Computed values

Sc4AuGa3 (space group P4/mmm)
functional: HSE06 hybrid DFT
density of states within about 0.2 eV of the Fermi energy: 0.439 states/eV per atom

Mg2NiAg(110) surface (space group Fm-3m), t_film = 6.7 Å
functional: HLE17
density of states within about 0.2 eV of the Fermi energy: 0.419 states/eV per atom

Ta5Pt(100) surface (space group C2/m), t_film = 4.8 Å
functional: r2SCAN meta-GGA
remark: doubtful
density of states within about 0.2 eV of the Fermi energy: 1.128 states/eV per atom

K2VBr6, (111) slab, slab thickness of about 12 Å, indexed in the ordered cell, K atoms nearest the surface replaced with Rb
functional: DFT (PBEsol)
density of states within about 0.2 eV of the Fermi energy: 0.714 states/eV per atom
spin polarisation in the vicinity of the Fermi level: 100 %
max. atomic spin moment ms: 1.055 μB

Co4CuGa5(110) surface (space group P4/mmm), t_film = 8.0 Å
functional: DFT (PBEsol)
density of states within about 0.2 eV of the Fermi energy: 0.675 states/eV per atom
max. atomic spin moment ms: 0.330 μB

Cu8Se (space group I4/mmm)
functional: r2SCAN meta-GGA
density of states within about 0.2 eV of the Fermi energy: 0.301 states/eV per atom

CaLa2Ni4Ga2 (space group C2/m)
functional: r2SCAN meta-GGA
density of states within about 0.2 eV of the Fermi energy: 0.612 states/eV per atom

Y5Ru4Ni(101) surface (space group P4/mmm), t_film = 6.6 Å
functional: HSE06 hybrid DFT
density of states within about 0.2 eV of the Fermi energy: 0.583 states/eV per atom

V2WMo2(0001) surface (space group R-3m), t_film = 13.3 Å
functional: r²SCAN+SOC
density of states within about 0.2 eV of the Fermi energy: 0.697 states/eV per atom

Ta2NbWRu2 (space group Cmmm), (100) surface, 6.7 Å film
functional: DFT (PBEsol)
density of states within about 0.2 eV of the Fermi energy: 0.852 states/eV per atom

CrCuAl (space group P4/nmm), (110) surface, 8.3 Å film
functional: DFT (PBEsol)
density of states within about 0.2 eV of the Fermi energy: 0.650 states/eV per atom

BaRhTeO6 (space group P312)
functional: DFT (PBEsol)
density of states within about 0.2 eV of the Fermi energy: 0.562 states/eV per atom
spin polarisation in the vicinity of the Fermi level: -85.48 %
G_Hill: 35.50 GPa
E_VRH: 95.02 GPa
C11: 189.9 GPa
C12: 107.7 GPa

Mg4Rh2Ag3(10-10) surface (space group P-3m1), t_film = 7.7 Å
functional: DFT-LDA
density of states within about 0.2 eV of the Fermi energy: 0.434 states/eV per atom

Pd2NiAu (space group P4/mmm)
functional: GAM
density of states within about 0.2 eV of the Fermi energy: 1.173 states/eV per atom
Fermi velocity averaged over the Fermi surface: 2.509 10⁵ m/s
spin polarisation in the vicinity of the Fermi level: -77.90 %
max. atomic spin moment ms: 0.941 μB

Sc2HfIr3(101) surface (space group P4/mmm), t_film = 11.9 Å
functional: r2SCAN meta-GGA
density of states within about 0.2 eV of the Fermi energy: 0.455 states/eV per atom

LaNiGe3(100) surface (space group I4mm), t_film = 8.7 Å
functional: r2SCAN meta-GGA
remark: doubtful
density of states within about 0.2 eV of the Fermi energy: 0.272 states/eV per atom